Simulation summary

When an ordered monolayer of the phosphonic acid C7H9O3P (R-PO(OH)2 → RPO3H* + ½ H2, R = benzyl) on (0001) face of bare cobalt (3.81 molecules per nm², 2 per cell) is calculated with rev-vdW-DF2 (remark: not checked against measurements; uncertain by about 0.2 μB), the change in spin moment of the ferromagnetic slab upon adsorption is -0.1 μB per molecule.